Crystal & Symmetry & Case & Theory & Remark & Result \\
\hline
orthorhombic Nb$_{3}$B$_{3}$C(1 3 1) surface & Cmcm & - & r2SCAN & - & surface energy 2.30 J/m² \\
ScSi2 & Cmcm & (021) surface & r2SCAN & - & surface energy 1.20 J/m² \\
rhombohedral Sc$_{3}$Hf$_{5}$N$_{8}$ & R$\bar{3}$m & ion: Cu, by: interstitial, directions: 1 & a search for hops corrected in HSE06 (with a learned potential, which alone relaxed some or all structures) & here with no correction for the supercell's size & migration barrier for interstitial Cu along the easiest path, by HSE06 1.55 eV \\
orthorhombic Sc$_{3}$AlB$_{4}$ & Pmmm & - & r2SCAN & - & energy of formation -0.76 eV per atom \\
monoclinic CdIn$_{2}$Te$_{2}$Se$_{2}$ & C2 & - & HSE06+D3 & - & calculated band gap 1.58 eV \\
orthorhombic BaPdIn(2 1 0) surface & Pbcm & - & r2SCAN & - & work function 2.55 eV \\
orthorhombic Ti$_{6}$AlC$_{4}$(0 0 1) surface & Cmcm & - & r2SCAN & - & surface energy 1.99 J/m² \\
hexagonal strontium manganite & P6$_{3}$/mmc & - & r²SCAN+U & - & density 5.42 g/cm³; energy above competing phases -30 meV/atom \\
monoclinic Y$_{7}$Cu$_{16}$MnO$_{32}$ & C2 & - & r²SCAN+U & - & shear modulus 71 GPa; Young's modulus 186 GPa \\
tetragonal Cu$_{2}$HgSnS$_{4}$ & I$\bar{4}$2m & Va$_{Cu}$ (q = 0) & r2SCAN & - & change of the net moment by a vacancy 0.00 μB \\
monoclinic Hf$_{5}$O$_{2}$N$_{5}$ & C2/m & - & LDA & - & net moment 0.00 μB per atom \\
CsFeO2 & Fd-3m & - & r²SCAN+U & - & density 4.71 g/cm³; energy above competing phases 23 meV/atom \\